Computed values

According to r2SCAN + Kubo-Greenwood on PBEsol geometries, antisite disorder in Al3Ti (I4/mmm) (D022 structure, long-range order parameter 0.89, where 1 is ordered and 0 random, atoms at rest, averaged over directions) (remark: not checked against measurements) has a ρ$_{0}$ of 99.4 μΩ-cm.
At the harmonic transition-state theory on RPBE//rev-vdW-DF2 level, the reaction MoCp(CO)2(NO)* → MoCp(CO)2* + NO* on Mo(110) precovered with 1.7 (Cp) per nm² (1.75 nm² cell) (remark: an adsorbed state may be short-lived; it may split as it lands; the barrier may be too high, as the path starts above the reactants' lowest state; may be too fast, as any rise to the separated fragments isn't counted) shows a log10 of the forward rate constant in s⁻¹ at 200 °C of 5.5, a log10 of the forward rate constant in s⁻¹ at 300 °C of 6.8 and a log10 of the forward rate constant in s⁻¹ at 400 °C of 7.7.